First-principles data

Q: What does r2SCAN+rVV10 give for Rh9Te16 (P2/m)?
A: The E_form is -0.45 eV atom⁻¹.